Computed values

compound; theory; result
GaN/In0.125Al0.1875Ga0.6875N, strained to GaN (10−10); HSE06 + SOC; "conduction band offset ΔEc (positive if lower in GaN) -0.127 eV; theoretical band gap of GaN 3.22 eV; theoretical band gap of In0.125Al0.1875Ga0.6875N 3.02 eV"
1L-MgI2/1L-WTeS; r²SCAN+rVV10; "interlayer adhesion energy 12.7 meV Å⁻²; interlayer distance 3.61 angstrom; interface dipole (ID) -0.105 eV"